Calculated properties

Q: What does optB88-vdW on rev-vdW-DF2 geometries give for an ordered monolayer of the amine C8H19N (R-NH2 → RNH2*, R = octyl) on bare Cu(110) (4.46 molecules per nm², 2 per cell) (remark: this kind of calculation missed its lab check; such changes were mostly too negative; noisy by about 0.05 eV; a thicker slab binds a little more weakly)?
A: The change in work function on coating is -2.52 eV.

Q: What does r2SCAN+rVV10 on rev-vdW-DF2 geometries give for an ordered monolayer of the alcohol C8H18O (R-OH → RO* + H*, R = octyl, H* on a surface anion) on bare wurtzite ZnO(10-10) (3.98 molecules per nm², 2 per cell) (remark: this kind of calculation missed its lab check; such changes were mostly too negative; protons moved, so the layer isn't quite the equation's product)?
A: The change in work function on coating (the step in the vacuum level, with no band bending) is -0.93 eV.

Task: estimate the r2SCAN+rVV10 on rev-vdW-DF2 geometries result for an ordered monolayer of the silanetriol C6H3F5O3Si (O-H* + R-Si(OH)3 → O-Si(OH)2R* + H2O, R = pentafluorophenyl) on 4H-SiC(0001), with one OH on each top Si atom (4.07 molecules per nm², 2 per cell) (remark: this kind of calculation missed its lab check; on the hexagonally stacked one of this polytype's two terraces; such changes were mostly too negative; the silanes aren't cross-linked; the uncoated slab has two close forms, which differ in work function).
Answer: change in work function on coating (the step in the vacuum level, with no band bending) 0.50 eV

Task: estimate the r2SCAN+rVV10 on rev-vdW-DF2 geometries result for an ordered monolayer of the carboxylic acid C9H18O2 (R-COOH → RCOO* + ½ H2, R = octyl) on bare Rh(111) (5.36 molecules per nm², 1 per cell) (remark: this kind of calculation missed its lab check; such changes were mostly too negative).
Answer: change in work function on coating -1.71 eV

Q: What does optB88-vdW on rev-vdW-DF2 geometries give for an ordered monolayer of the thiol C12H26S (R-SH → RS* + ½ H2, R = dodecyl) on bare ZrN(100) (4.77 molecules per nm², 1 per cell) (remark: this kind of calculation missed its lab check; such changes were mostly too negative; noisy by about 0.05 eV)?
A: The change in work function on coating is 0.93 eV.

Q: What does r2SCAN+rVV10 on rev-vdW-DF2 geometries give for an ordered monolayer of the carboxylic acid C8H8O2 (R-COOH → RCOO* + H*, R = benzyl, H* on a surface anion) on bare (001) surface of the monoclinic polymorph of WO3 (3.69 molecules per nm², 2 per cell) (remark: this kind of calculation missed its lab check; such changes were mostly too negative; protons moved, so the layer isn't quite the equation's product)?
A: The change in work function on coating (the step in the vacuum level, with no band bending) is -2.12 eV.

Q: What does optB88-vdW on rev-vdW-DF2 geometries give for an ordered monolayer of the carboxylic acid C9H18O2 (R-COOH → RCOO* + H*, R = octyl, H* on a surface anion) on clean anatase TiO2(101) surface (5.17 molecules per nm², 2 per cell) (remark: this kind of calculation missed its lab check; such changes were mostly too negative)?
A: The change in work function on coating (the step in the vacuum level, with no band bending) is -0.83 eV.

Task: estimate the optB88-vdW on rev-vdW-DF2 geometries result for an ordered monolayer of the amine C18H39N (R-NH2 → RNH2*, R = octadecyl) on clean platinum (111) surface (4.28 molecules per nm², 2 per cell) (remark: this kind of calculation missed its lab check; such changes were mostly too negative; noisy by about 0.05 eV).
Answer: change in work function on coating -3.39 eV